Computed values

tetragonal La3Bi2Te3 (I4/mmm, #139); the Boltzmann equation for a metal (on r2SCAN's electron-phonon coupling, with PBEsol's spin-orbit correction); electron mean free path λ at 300 K (r2SCAN, with any SOC correction): 11.7 nm; intrinsic (phonon-limited) resistivity ρ_e-ph at T = 300 K (r²SCAN plus SOC correction, if any): 27.51 micro-ohm cm; r2SCAN square-wire resistivity ρ (w = 8 nm, T = 300 K, any SOC correction included): 46.8 micro-ohm cm; Drude momentum relaxation time of electrons at 300 K in r2SCAN, with any spin-orbit coupling correction included: 12.2 fs; resistivity anisotropy ρ_max/ρ_min: 112.66; lowest principal resistivity ρ_min at 300 K (phonon scattering only): 18.42 micro-ohm cm
Cu3Ge (P63cm); phonons alone in r2SCAN, at 300 K; electron mean free path λ at 300 K (r2SCAN, with any SOC correction): 8.2 nm; electron-phonon resistivity ρ_e-ph at T = 300 K: 17.37 micro-ohm cm
rhombohedral Sc4ZnAl3 (R-3m, #166); phonons alone in r2SCAN, at 300 K; electron mean free path λ at 300 K (r2SCAN, with any SOC correction): 11.1 nm; electron-phonon resistivity ρ_e-ph at T = 300 K: 17.86 micro-ohm cm
orthorhombic Y2NiS (Cmcm, #63); phonons alone in r2SCAN, at 300 K; electron mean free path λ at 300 K (r2SCAN, with any SOC correction): 3.8 nm; electron-phonon resistivity ρ_e-ph at T = 300 K: 58.31 micro-ohm cm
NiAs-type aluminum arsenide; phonons alone in r2SCAN, at 300 K; electron mean free path λ at 300 K (r2SCAN, with any SOC correction): 9.8 nm; electron-phonon resistivity ρ_e-ph at T = 300 K: 38.65 micro-ohm cm
monoclinic Sc3TeS (P21/m, #11); the Boltzmann equation for a metal (on r2SCAN's electron-phonon coupling, with PBEsol's spin-orbit correction); electron mean free path λ at 300 K (r2SCAN, with any SOC correction): 3.4 nm; intrinsic (phonon-limited) resistivity ρ_e-ph at T = 300 K (r²SCAN plus SOC correction, if any): 79.97 micro-ohm cm; r2SCAN square-wire resistivity ρ (w = 8 nm, T = 300 K, any SOC correction included): 70.9 micro-ohm cm; Drude momentum relaxation time of electrons at 300 K in r2SCAN, with any spin-orbit coupling correction included: 11.8 fs; resistivity anisotropy ρ_max/ρ_min: 2.32; lowest principal resistivity ρ_min at 300 K (phonon scattering only): 56.53 micro-ohm cm
orthorhombic TiGeSi (Cmcm, #63); phonons alone in r2SCAN, at 300 K; electron mean free path λ at 300 K (r2SCAN, with any SOC correction): 13.4 nm; intrinsic (phonon-limited) resistivity ρ_e-ph at T = 300 K (r²SCAN plus SOC correction, if any): 20.49 micro-ohm cm
hexagonal W2N (ditungsten nitride) (P63/mmc, #194); the Boltzmann equation for a metal (on r2SCAN's electron-phonon coupling, with PBEsol's spin-orbit correction); electron mean free path λ at 300 K (r2SCAN, with any SOC correction): 4.7 nm; electron-phonon resistivity ρ_e-ph at T = 300 K: 24.87 micro-ohm cm; r2SCAN square-wire resistivity ρ (w = 8 nm, T = 300 K, any SOC correction included): 33.1 micro-ohm cm; Drude momentum relaxation time of electrons at 300 K in r2SCAN, with any spin-orbit coupling correction included: 8.5 fs; ratio of worst-direction to best-direction resistivity in r2SCAN, after any SOC correction: 1.29; phonon-limited resistivity at 300 K along the most conductive direction (r2SCAN, with any spin-orbit correction): 23.03 micro-ohm cm; vs measured: W2N (β, Fm-3m): resistivity 71 μΩ cm (298 K)
orthorhombic Zr2BN (Cmcm, #63); phonons alone in r2SCAN, at 300 K; electron mean free path λ at 300 K (r2SCAN, with any SOC correction): 7.0 nm; electron-phonon resistivity ρ_e-ph at T = 300 K: 31.73 micro-ohm cm
Sc3ZrN4 (I4/mmm); phonons alone in r2SCAN, at 300 K; electron mean free path λ at 300 K (r2SCAN, with any SOC correction): 16.0 nm; intrinsic (phonon-limited) resistivity ρ_e-ph at T = 300 K (r²SCAN plus SOC correction, if any): 11.01 micro-ohm cm
YThAs2 (I41/amd); the Boltzmann equation for a metal (on r2SCAN's electron-phonon coupling, with PBEsol's spin-orbit correction); electron mean free path λ at 300 K (r2SCAN, with any SOC correction): 10.7 nm; intrinsic (phonon-limited) resistivity ρ_e-ph at T = 300 K (r²SCAN plus SOC correction, if any): 16.66 micro-ohm cm; r2SCAN square-wire resistivity ρ (w = 8 nm, T = 300 K, any SOC correction included): 30.1 micro-ohm cm; Drude relaxation time at 300 K: 14.1 fs; ratio of worst-direction to best-direction resistivity in r2SCAN, after any SOC correction: 1.01; phonon-limited resistivity at 300 K along the most conductive direction (r2SCAN, with any spin-orbit correction): 16.56 micro-ohm cm
Sc5CS4 (I4/m); phonons alone in r2SCAN, at 300 K; electron mean free path λ at 300 K (r2SCAN, with any SOC correction): 5.7 nm; intrinsic (phonon-limited) resistivity ρ_e-ph at T = 300 K (r²SCAN plus SOC correction, if any): 24.67 micro-ohm cm
orthorhombic Hf2TiN (Immm, #71); the Boltzmann equation for a metal (on r2SCAN's electron-phonon coupling, with PBEsol's spin-orbit correction); electron mean free path λ at 300 K (r2SCAN, with any SOC correction): 6.2 nm; intrinsic (phonon-limited) resistivity ρ_e-ph at T = 300 K (r²SCAN plus SOC correction, if any): 29.11 micro-ohm cm; r2SCAN square-wire resistivity ρ (w = 8 nm, T = 300 K, any SOC correction included): 25.0 micro-ohm cm; Drude momentum relaxation time of electrons at 300 K in r2SCAN, with any spin-orbit coupling correction included: 12.9 fs; resistivity anisotropy ρ_max/ρ_min: 2.65; lowest principal resistivity ρ_min at 300 K (phonon scattering only): 17.56 micro-ohm cm
tetragonal In3SbSe2 (I4/mmm, #139); the Boltzmann equation for a metal (on r2SCAN's electron-phonon coupling, with PBEsol's spin-orbit correction); electron mean free path λ at 300 K (r2SCAN, with any SOC correction): 6.2 nm; intrinsic (phonon-limited) resistivity ρ_e-ph at T = 300 K (r²SCAN plus SOC correction, if any): 32.96 micro-ohm cm; r2SCAN square-wire resistivity ρ (w = 8 nm, T = 300 K, any SOC correction included): 45.9 micro-ohm cm; Drude momentum relaxation time of electrons at 300 K in r2SCAN, with any spin-orbit coupling correction included: 5.2 fs; resistivity anisotropy ρ_max/ρ_min: 1.64; lowest principal resistivity ρ_min at 300 K (phonon scattering only): 28.65 micro-ohm cm
indium(III) antimonide-IV (Cmcm, #63); the Boltzmann equation for a metal (on r2SCAN's electron-phonon coupling, with PBEsol's spin-orbit correction); electron mean free path λ at 300 K (r2SCAN, with any SOC correction): 5.3 nm; intrinsic (phonon-limited) resistivity ρ_e-ph at T = 300 K (r²SCAN plus SOC correction, if any): 28.96 micro-ohm cm; r2SCAN square-wire resistivity ρ (w = 8 nm, T = 300 K, any SOC correction included): 27.1 micro-ohm cm; Drude momentum relaxation time of electrons at 300 K in r2SCAN, with any spin-orbit coupling correction included: 4.3 fs; resistivity anisotropy ρ_max/ρ_min: 5.26; lowest principal resistivity ρ_min at 300 K (phonon scattering only): 20.45 micro-ohm cm
rhombohedral Hf2B2N (R-3m, #166); the Boltzmann equation for a metal (on r2SCAN's electron-phonon coupling, with PBEsol's spin-orbit correction); electron mean free path λ at 300 K (r2SCAN, with any SOC correction): 17.1 nm; electron-phonon resistivity ρ_e-ph at T = 300 K: 12.94 micro-ohm cm; r2SCAN square-wire resistivity ρ (w = 8 nm, T = 300 K, any SOC correction included): 31.2 micro-ohm cm; Drude momentum relaxation time of electrons at 300 K in r2SCAN, with any spin-orbit coupling correction included: 18.3 fs; ratio of worst-direction to best-direction resistivity in r2SCAN, after any SOC correction: 2.15; phonon-limited resistivity at 300 K along the most conductive direction (r2SCAN, with any spin-orbit correction): 10.64 micro-ohm cm
La4Ir2Sn3Ge2 (C2/m); the Boltzmann equation for a metal (on r2SCAN's electron-phonon coupling, with PBEsol's spin-orbit correction); electron mean free path λ at 300 K (r2SCAN, with any SOC correction): 1.5 nm; intrinsic (phonon-limited) resistivity ρ_e-ph at T = 300 K (r²SCAN plus SOC correction, if any): 214.25 micro-ohm cm; r2SCAN square-wire resistivity ρ (w = 8 nm, T = 300 K, any SOC correction included): 139.4 micro-ohm cm; Drude momentum relaxation time of electrons at 300 K in r2SCAN, with any spin-orbit coupling correction included: 3.8 fs; resistivity anisotropy ρ_max/ρ_min: 5.93; lowest principal resistivity ρ_min at 300 K (phonon scattering only): 125.34 micro-ohm cm
L12 Ni3Ge (Pm-3m, #221); phonons alone in r2SCAN, at 300 K; electron mean free path λ at 300 K (r2SCAN, with any SOC correction): 10.3 nm; electron-phonon resistivity ρ_e-ph at T = 300 K: 37.79 micro-ohm cm
rock-salt indium(III) phosphide (Fm-3m, #225); phonons alone in r2SCAN, at 300 K; electron mean free path λ at 300 K (r2SCAN, with any SOC correction): 2.9 nm; intrinsic (phonon-limited) resistivity ρ_e-ph at T = 300 K (r²SCAN plus SOC correction, if any): 40.39 micro-ohm cm
rhombohedral Sc2BiS (R-3m, #166); the Boltzmann equation for a metal (on r2SCAN's electron-phonon coupling, with PBEsol's spin-orbit correction); electron mean free path λ at 300 K (r2SCAN, with any SOC correction): 3.4 nm; electron-phonon resistivity ρ_e-ph at T = 300 K: 59.10 micro-ohm cm; r2SCAN square-wire resistivity ρ (w = 8 nm, T = 300 K, any SOC correction included): 62.2 micro-ohm cm; Drude momentum relaxation time of electrons at 300 K in r2SCAN, with any spin-orbit coupling correction included: 7.3 fs; ratio of worst-direction to best-direction resistivity in r2SCAN, after any SOC correction: 2.82; phonon-limited resistivity at 300 K along the most conductive direction (r2SCAN, with any spin-orbit correction): 46.40 micro-ohm cm
rhombohedral ScZr4C4O (R3m, #160); phonons alone in r2SCAN, at 300 K; electron mean free path λ at 300 K (r2SCAN, with any SOC correction): 8.8 nm; electron-phonon resistivity ρ_e-ph at T = 300 K: 36.00 micro-ohm cm
trigonal LiPd2Be15 (P3m1, #156); phonons alone in r2SCAN, at 300 K; electron mean free path λ at 300 K (r2SCAN, with any SOC correction): 10.6 nm; electron-phonon resistivity ρ_e-ph at T = 300 K: 27.63 micro-ohm cm
trigonal ScTi2B2N2 (P-3m1, #164); phonons alone in r2SCAN, at 300 K; electron mean free path λ at 300 K (r2SCAN, with any SOC correction): 9.2 nm; intrinsic (phonon-limited) resistivity ρ_e-ph at T = 300 K (r²SCAN plus SOC correction, if any): 24.41 micro-ohm cm
Sc2TiB4N (R3m); phonons alone in r2SCAN, at 300 K; electron mean free path λ at 300 K (r2SCAN, with any SOC correction): 13.5 nm; electron-phonon resistivity ρ_e-ph at T = 300 K: 15.12 micro-ohm cm